DFT results

Q: What does DFT (r2SCAN) give for Cr migration by the vacancy mechanism in ScAl (Pm-3m) (on Sc's site, paired with a vacancy of Sc)?
A: The Bader charge of Cr (in the lowest state) is -0.17 e, the magnetic moment of Cr (in the lowest state) is 3.51 μB, the relaxation volume (in the lowest state) is -17.4 Å³, the shortest Cr-Al distance (in the lowest state) is 2.73 Å and the shortest Cr-Sc distance (in the lowest state) is 3.31 Å.